## tetragonal Tm2Ni2Sn (space group P4/mbm)
r2SCAN meta-GGA results
ξ0 (clean limit, r2SCAN): 2155 nm
r2SCAN London penetration depth λL in the clean limit: 54 nm
r2SCAN-calculated λ × mean-squared phonon energy: 75 meV²
α²F-weighted log-average phonon energy from r2SCAN: 11.8 meV

## cubic ordered Sr0.5Ca0.5Al2 (space group F-43m)
r2SCAN meta-GGA results
ξ0 (clean limit, r2SCAN): 1949 nm
r2SCAN London penetration depth λL in the clean limit: 42 nm
r2SCAN-calculated λ × mean-squared phonon energy: 231 meV²
α²F-weighted log-average phonon energy from r2SCAN: 21.9 meV

## HfTa3Si2 (space group Fmm2)
r2SCAN meta-GGA results
ξ0 (clean limit, r2SCAN): 752 nm
r2SCAN London penetration depth λL in the clean limit: 61 nm
r2SCAN-calculated λ × mean-squared phonon energy: 170 meV²
Allen–Dynes logarithmic average frequency: 15.9 meV

## monoclinic Sc5Se6 (space group C2/m)
r2SCAN meta-GGA results
ξ0 (clean limit, r2SCAN): 2007 nm
r2SCAN London penetration depth λL in the clean limit: 59 nm
r2SCAN-calculated λ × mean-squared phonon energy: 169 meV²
α²F-weighted log-average phonon energy from r2SCAN: 18.8 meV

## monoclinic Er2Sc3S6 (space group C2/m)
r2SCAN meta-GGA results
ξ0 (clean limit, r2SCAN): 1821 nm
r2SCAN London penetration depth λL in the clean limit: 54 nm
r2SCAN-calculated λ × mean-squared phonon energy: 242 meV²
α²F-weighted log-average phonon energy from r2SCAN: 21.0 meV
depairing current density Jd of the defect-free crystal: 1.91 MA/cm²

## Er3Ni6Sn5 (space group Immm)
r2SCAN meta-GGA results
ξ0 (clean limit, r2SCAN): 590 nm
r2SCAN London penetration depth λL in the clean limit: 69 nm
r2SCAN-calculated λ × mean-squared phonon energy: 95 meV²
Allen–Dynes logarithmic average frequency: 11.3 meV

## cubic Sm4RhIn (space group F-43m)
r2SCAN meta-GGA results
ξ0 (clean limit, r2SCAN): 663 nm
r2SCAN London penetration depth λL in the clean limit: 139 nm
r2SCAN-calculated λ × mean-squared phonon energy: 44 meV²
α²F-weighted log-average phonon energy from r2SCAN: 8.5 meV

## hexagonal PrMg5 (space group P6/mmm)
r2SCAN meta-GGA results
ξ0 (clean limit, r2SCAN): 708 nm
r2SCAN London penetration depth λL in the clean limit: 57 nm
r2SCAN-calculated λ × mean-squared phonon energy: 132 meV²
α²F-weighted log-average phonon energy from r2SCAN: 12.0 meV

## Zr5TaC6 (space group C2/m)
r2SCAN meta-GGA results
ξ0 (clean limit, r2SCAN): 4832 nm
r2SCAN London penetration depth λL in the clean limit: 51 nm
r2SCAN-calculated λ × mean-squared phonon energy: 870 meV²
α²F-weighted log-average phonon energy from r2SCAN: 37.9 meV